Calculated properties

1. insertion reaction of GeH₂ with the H₃Si–SiH₃ σ bond: MP2 (PySCF, basis: jun-cc-pV(Q+d)Z) product energy relative to separated reactants -194.94 kJ/mol
2. BF + Cl₂HSi–Cl insertion reaction: MP2 (Psi4) product energy relative to separated reactants -178.51 kJ/mol
3. insertion reaction of AlCl with the H₃C–SiH₃ σ bond: CCSD(T) (PySCF, basis: cc-pV(T+d)Z) product energy relative to separated reactants -63.93 kJ/mol
4. the insertion of Si(NH2)(SiH3) into H3Si-OH: MP2 (PySCF, basis: jun-cc-pV(Q+d)Z) product energy relative to separated reactants -171.19 kJ/mol